Calculated properties

- F9 Fe2 Sc1 (space group P-3m1, No. 164): r2SCAN+U mean spins with what they induce (Fe) 5 μB